the 8-formula-unit BaTiO$_3$ perovskite supercell with 1 Ce substituted for Ti (R3m, stress-free) was studied in r²SCAN+rVV10 (remark: not checked against measurements), where its effective number of neighbours coordinating titanium equals 4.6, its maximum Ti displacement from the ideal position equals 0.25 Å, its mean bond distance around Ce equals 2.193 Å, its minimum Ce bond distance d$_{min}$ equals 2.183 Å, its effective number of neighbours coordinating cerium equals 6 and its maximum Ce displacement from the ideal position equals 0.06 Å.